Simulation summary

| formula | symmetry | functional | result |
|---|---|---|---|
| Rb3SmDy2Se6 | C2/m | r²SCAN+rVV10 | heat of formation -2.0 eV/atom |
| tetragonal GaZr<sub>4</sub>Si | P4/mcc, tetragonal | r2SCAN meta-GGA | DOS at E<sub>F</sub> 0.77 per eV per atom |
| orthorhombic CdSiN<sub>2</sub> | Pna2<sub>1</sub>, orthorhombic | r2SCAN meta-GGA | band gap pressure coefficient 29.7 meV/GPa; theoretical dE_g/d ln V -5.64 eV; theoretical derivative of the smallest direct gap with respect to ln V -6.06 eV; K 190 GPa |
| VBeH | Cmcm | r2SCAN meta-GGA | mean Bader basin volume V<sub>Bader</sub> of V 10.6 Å^3; mean Bader basin volume V<sub>Bader</sub> of Be 4.6 Å^3; mean Bader basin volume V<sub>Bader</sub> of H 4.4 Å^3 |